First-principles data

## In1 Sc3 Se1 (space group #11)
r²SCAN results
formation energy per atom: -0.91 eV/atom

## Au2 Ba1 Ge1 (space group #119)
r²SCAN results
formation energy per atom: -0.64 eV/atom

## Y4InGe3 (space group Pmm2)
r²SCAN results
imaginary part of the dielectric constant due to interband transitions at 3 eV: 13
imaginary part of the dielectric constant due to interband transitions at 5 eV: 9.3

## Ce1 Cl5 Na2 (space group #63)
r²SCAN+U results
occupation n_5d per Ce atom: 1.5
occupation n_4f per Ce atom: 1.2
Ce 4f-band center vs. VBM (occupied states): -0.21 eV
occupation n_3p per Cl atom: 5.6
Cl 3p-band center vs. VBM (occupied states): -2.81 eV

## Mn1 Rb2 S2 (space group #72)
r²SCAN results
avg. spin mag. moment per Mn (own + induced): 4.84 μ_B

## Ba1 Ge1 H2 O4 (space group #9)
r²SCAN results
electron DOS mass mde: 0.44 m₀
Nc at 300 K: 7.4e+18 cm^-3
gap to the next-higher conduction band: 1.59 eV
effective mass of a hole (m*h): 9.7 m₀
effective hole mass for density of states calculations: 13 m₀
valence band effective density of states Nv at 300 K: 1.2e+21 cm^-3

## Ag1 Al1 Mg1 Sc1 (space group #216)
r²SCAN results
minimum Mg–Ag interatomic distance: 2.91 Å
minimum Sc–Ag interatomic distance: 2.91 Å
minimum Sc–Al interatomic distance: 2.91 Å

## Mg2BiS (space group R-3m)
r²SCAN results
DOS at the Fermi level (SOC included): 0.23 per eV per atom

## Mn1 Rh5 (space group #38)
r²SCAN results
N_3d(EF) of Mn in states/(eV·Mn atom): 0.61
N_4d(EF) of Rh in states/(eV·Rh atom): 1.45

## Cs2Sc2Sb2O7 (space group P-3m1)
r²SCAN results
splitting of the top two valence bands: 0.10 eV

## Ni1 Sb2 Ti3 Zr3 (space group #189)
r²SCAN results
volume per atom: 19.5 Å³/atom

## Cl3 H3 N1 Sc1 (space group #2)
r²SCAN+rVV10 results
pressure coefficient of the band gap dE_g/dP: -130 meV/GPa
computed V(dE_g/dV): 2.07 eV
computed dE_g^dir/d ln V: 2.03 eV
bulk modulus (K): 15.9 GPa

## Ca2 Ni3 Rh1 Sn4 (space group #115)
r²SCAN results
Ca-site Vzz: 0.53 ×10²¹ V/m²
asymmetry parameter of the electric field gradient at Ca: 0.50
unsigned quadrupole coupling constant (QCC) of Ca: 0.525 MHz
Ca NQR frequency ν_NQR (highest line): 0.109 MHz
Rh-site Vzz: -1.48 ×10²¹ V/m²
asymmetry parameter of the electric field gradient at Rh: 0.00

## Ba8Rh2Ir (space group C2/m)
r²SCAN+rVV10 results
DOS at the Fermi level (SOC included): 0.67 per eV per atom

## Ga1 Lu1 O3 (space group #185)
r²SCAN results
mean Bader basin volume V_Bader of Lu: 11.4 Å3
mean Bader basin volume V_Bader of Ga: 8.3 Å3
mean Bader basin volume V_Bader of O: 13.1 Å3

## NaYAs2O7 (space group C2)
r²SCAN results
occupation n_4d per Y atom: 1.1
Y 4d-band center vs. VBM (occupied states): -2.57 eV
occupation n_4s per As atom: 0.5
As 4s-band center vs. VBM (occupied states): -8.06 eV
occupation n_4p per As atom: 1.2
As 4p-band center vs. VBM (occupied states): -4.26 eV